First-principles data

Within r2SCAN+rVV10, a shorted capacitor of tetragonal (P4mm) PbZr0.5Ti0.5O3 (001) between SrO-ended SrMoO3(001) electrodes (17 cation planes thick, ending in (Zr,Ti)O2, ordered alloy, cubic perovskite SrMoO3 strained to fit the film, abrupt single-domain model, at the interface that the polarization points toward) (remark: not checked against measurements) is found to have an areal density of O(film)–Sr(electrode) contacts of 25.2 per nm², a shortest O(film)–Sr(electrode) distance of 3.09 Å, an interatomic distance averaged over O(film)···Sr(electrode) contacts of 3.09 Å, an areal density of Ti(film)–Sr(electrode) contacts of 12.6 per nm², a shortest Ti(film)–Sr(electrode) distance of 3.55 Å and an interatomic distance averaged over Ti(film)···Sr(electrode) contacts of 3.55 Å. a short-circuited metal-ferroelectric-metal capacitor of P4mm PbZr0.5Ti0.5O3(001) with SrO-terminated SrNbO3(001) as the metal (17 cation planes thick, ending in (Zr,Ti)O2, ordered alloy, cubic perovskite SrNbO3 strained to fit the film, abrupt single-domain model, at the interface that the polarization points away from) was studied in r2SCAN+rVV10 (remark: not checked against measurements), where its areal density of O(film)–Sr(electrode) contacts equals 25.2 per nm², its shortest O(film)–Sr(electrode) distance equals 2.53 Å, its interatomic distance averaged over O(film)···Sr(electrode) contacts equals 2.53 Å, its areal density of Zr(film)–Sr(electrode) contacts equals 12.6 per nm², its shortest Zr(film)–Sr(electrode) distance equals 3.41 Å and its interatomic distance averaged over Zr(film)···Sr(electrode) contacts equals 3.41 Å.